Computed values

According to r²SCAN+D3(BJ)-ATM, TiSiO4 [F-43m] has a calculated minimum vertical band gap of 4.805 eV.

According to PBEsol, rhombohedral YSc₂Ga₂N₅ (yttrium scandium gallium nitride) [R3m] has a hole effective mass mh* harmonically averaged over directions of 0.644 mₑ.

According to HSE06, TiSO5 [Pnma] (+1.5% shear strain between [100] and [001]) has a calculated minimum vertical band gap of 3.627 eV.

According to LAK, phosgenite-type Pb₂CO₃Br₂ (at 5 GPa) has a calculated minimum vertical band gap of 3.528 eV.

According to GW (G0W0 from PBE), cubic TlCl (thallium chloride) [Fm3̄m] has a calculated minimum vertical band gap of 3.943 eV. In experiments on TlCl (CsCl structure, Pm-3m), the smallest direct gap is 3.41 eV (4.2 K, X6+ to X6-).

At the PBEsol level, hexagonal MoNb₂CN₂ [P6̄m2] shows an atomic volume of 10.6 Å³ per atom.

According to PBE, monoclinic ordered Mg₀.₅Zn₀.₅SiO₃ [C2/c] has a calculated minimum vertical band gap of 4.340 eV.

At the PBEsol level, cubic TiGe (titanium germanide) [F4̄3m] (at 4 GPa) (remark: without LO-TO splitting) shows a maximum zone-center phonon frequency (no LO-TO splitting) of 273 cm^-1.

According to PBEsol, WMo [Cmme] (at 12 GPa) has a lowest optical phonon frequency at Γ (imaginary shown as negative) of 110.4 cm^-1.

According to r²SCAN+rVV10, hexagonal BN (+3% uniaxial strain parallel to [0001]) has a conduction-band effective mass of 0.58 mₑ.

According to PBE, triclinic Mg₂Zn₂Si₄P₃N₅ [P1] (+2% uniaxial strain parallel to [100]) has an E(ε) − E(0) of 4.183 meV atom⁻¹ and a σ (uniaxial, tension positive) of 4.873 GPa.

According to PBE+rVV10L, trigonal SnSi₅C₆ [P3m1] has a hole effective mass mh* harmonically averaged over directions of 0.611 mₑ.

At the PBEsol level, trigonal ordered Ge₀.₆₂₅Si₀.₃₇₅ [P3m1] (at 4 GPa) (remark: doubtful: the gap is so narrow that the bands may be crossed or inverted) shows a calculated Eg of 0.13 eV.

At the PET-OMat-S (machine-learned potential) level, trigonal Li-Mg compound LiMg₂ [P3̄m1] (+2.25% uniaxial strain parallel to [112̄0]) shows an atomic volume of 21.9 Å³ per atom.

At the EAM (force field) level, α-Zr [P63/mmc] (+1% biaxial strain in the (10-10) plane) (remark: without LO-TO splitting) shows a maximum zone-center phonon frequency (no LO-TO splitting) of 181 cm^-1.

According to PBEsol, tetragonal MoGeSi [I4mm] (biaxial ε∥ = +1%, (001) plane) has an atomic volume of 14.3 Å³ per atom.